First-principles data

ordered In$_{0.5}$Ga$_{0.5}$S(100) (Pmn2$_1$, orthorhombic), 3.8 Å film
functional: PBEsol
average nearest-neighbor distance: 2.413 Å
z$_{max}$ − z$_{min}$ of the slab's atomic positions: 2.892 Å
smallest interatomic separation: 2.308 Å

ordered W$_{0.5}$Mo$_{0.5}$, thin film exposing the (010) face, about 9 Å thick ({110} on the underlying cubic axes), with Ta for the outermost Mo
functional: PBEsol
average nearest-neighbor distance: 2.675 Å
thickness between the outermost atoms: 6.712 Å

ordered In$_{0.5}$Ga$_{0.5}$P$_{0.5}$Sb$_{0.5}$(11$\bar{2}$0) (P3m1, trigonal), 4.3 Å film
functional: PBE
average nearest-neighbor distance: 2.462 Å
z$_{max}$ − z$_{min}$ of the slab's atomic positions: 3.251 Å
smallest interatomic separation: 2.324 Å

NiCuSb$_2$(10$\bar{1}$0) (P$\bar{3}$m1, trigonal), 3.5 Å film
functional: r2SCAN
average nearest-neighbor distance: 2.533 Å
z$_{max}$ − z$_{min}$ of the slab's atomic positions: 1.953 Å
smallest interatomic separation: 2.526 Å

AgCrS$_2$ (silver chromium disulfide) (R3m, rhombohedral), (11$\bar{2}$0)-oriented surface, 5.2 Å film
functional: PBEsol
average nearest-neighbor distance: 2.315 Å
z$_{max}$ − z$_{min}$ of the slab's atomic positions: 3.738 Å
smallest interatomic separation: 2.274 Å

GeSe$_2$ (germanium diselenide) (Fdd2, orthorhombic), (010)-oriented surface, 9.7 Å film
functional: LDA
average nearest-neighbor distance: 2.362 Å
z$_{max}$ − z$_{min}$ of the slab's atomic positions: 9.446 Å
smallest interatomic separation: 2.346 Å

AgCu$_2$AuSn$_2$(100) (I4mm, tetragonal), 6.2 Å film
functional: PBEsol
average nearest-neighbor distance: 2.633 Å
z$_{max}$ − z$_{min}$ of the slab's atomic positions: 4.149 Å
smallest interatomic separation: 2.575 Å

PbCd$_4$Se$_5$(100) (Imm2, orthorhombic), 6.6 Å film
functional: PBE
average nearest-neighbor distance: 2.683 Å
z$_{max}$ − z$_{min}$ of the slab's atomic positions: 4.991 Å
smallest interatomic separation: 2.641 Å

VPt$_2$Se$_6$ (C2/m, monoclinic), freestanding sheet, 1 layer
functional: PBE+D3(BJ)
average nearest-neighbor distance: 2.515 Å
thickness between the outermost atoms: 2.961 Å
unit-cell edge length a: 3.597 Å
length of lattice vector b: 18.61 Å

HfNi, thin film exposing the (001) face, about 10 Å thick, with Zr for the outermost Hf
functional: PBE
average nearest-neighbor distance: 2.596 Å
thickness between the outermost atoms: 8.037 Å
first-neighbor distance from a substitutional site to the film's host atoms: 2.578 Å

IrCoGeSi (P21), (100) surface, 14.1 Å film
functional: PBE
average nearest-neighbor distance: 2.384 Å
z$_{max}$ − z$_{min}$ of the slab's atomic positions: 12.71 Å
smallest interatomic separation: 2.341 Å

Mg$_2$ZnCl$_6$ (C2/m, monoclinic), freestanding sheet, 2 layers
functional: PBE+D3(BJ)
average nearest-neighbor distance: 2.485 Å
thickness between the outermost atoms: 8.672 Å
mean spacing of neighbouring layers: 5.893 Å

Ti$_2$N$_2$O(010) (Cc, monoclinic), 7.7 Å film
functional: PBE
average nearest-neighbor distance: 1.880 Å
z$_{max}$ − z$_{min}$ of the slab's atomic positions: 6.757 Å
smallest interatomic separation: 1.803 Å

bcc iron(110) (Im$\bar{3}$m, cubic), 7.9 Å film
functional: PBEsol
average nearest-neighbor distance: 2.411 Å
z$_{max}$ − z$_{min}$ of the slab's atomic positions: 5.912 Å
smallest interatomic separation: 2.411 Å

rock-salt SnSe (Fm-3m), (110) surface, 8.4 Å film
functional: PBEsol
average nearest-neighbor distance: 2.765 Å
z$_{max}$ − z$_{min}$ of the slab's atomic positions: 6.292 Å
smallest interatomic separation: 2.765 Å

MgCd$_2$S$_3$(100) (Pmn2$_1$, orthorhombic), 4.1 Å film
functional: r2SCAN
average nearest-neighbor distance: 2.414 Å
z$_{max}$ − z$_{min}$ of the slab's atomic positions: 2.505 Å
smallest interatomic separation: 2.360 Å